Simulation summary

Calculations on tetragonal BeCd4Te5 [I-4] with DFT (PBEsol) yield a m_e* of 0.09 m_e.